Formula  Space group  System  Method  Result
rutile GeO2  P42/mnm  +2.4% biaxial strain in the (001) plane, other dimensions held  DFT (PBEsol)  mean nearest-neighbor separation 1.895 Å; shortest O–neighbor distance in the first coordination shell 1.895 Å; largest O–ligand distance in the first coordination shell 1.978 Å
HfSSe  -  sheet, +0.8% biaxial strain in its plane  r2SCAN meta-GGA  mean nearest-neighbor separation 2.589 Å; thickness d from the bottommost to the topmost atom 3.162 Å; shortest Se–neighbor distance in the first coordination shell 2.669 Å; largest Se–ligand distance in the first coordination shell 2.675 Å
Co1 Ni2 O6 Te1  R3  +3% shear strain between [11-20] and [0001]  DFT (PBE)  mean nearest-neighbor separation 1.999 Å; shortest Ni–neighbor distance in the first coordination shell 2.019 Å; largest Ni–ligand distance in the first coordination shell 2.161 Å
NiRu  P4/mmm  on the lattice of NiFe  DFT (PBE)  mean nearest-neighbor separation 2.511 Å; mean distance between the ruthenium site and the 12 closest atoms 2.519 Å
barium zirconium tin oxide (Ba2ZrSnO6)  Fm-3m  +1.5% uniaxial strain along [111], other dimensions held  DFT (PBE)  mean nearest-neighbor separation 2.282 Å; shortest Ba–neighbor distance in the first coordination shell 2.972 Å; largest Ba–ligand distance in the first coordination shell 3.005 Å
Hf2 Se5 Te1 Zr1  Cm  +3% biaxial strain in the (100) plane, other dimensions held  PBE+D3(BJ)  mean nearest-neighbor separation 2.697 Å; shortest Se–neighbor distance in the first coordination shell 2.654 Å; largest Se–ligand distance in the first coordination shell 2.724 Å
Ge1 Pd1 Pt3 Si3  Pm  on the lattice of PdNi3GeSi3  DFT (PBE)  mean nearest-neighbor separation 2.374 Å; mean distance between the platinum site and the 10 closest atoms 2.575 Å
PtAuIn2Ge2  R-3m  +1.6% uniaxial strain along [11-20], other dimensions held  DFT (PBE)  mean nearest-neighbor separation 2.732 Å; shortest In–neighbor distance in the first coordination shell 2.769 Å; largest In–ligand distance in the first coordination shell 3.546 Å